Calculated properties

Calculations on the intrinsic I<sub>2</sub> fault on the (0001) plane in Re in #194 (under 3% tensile strain along the plane's normal, counting the work against that constant stress) with r2SCAN (remark: rough) yield an expansion normal to the fault of 0.02 Å.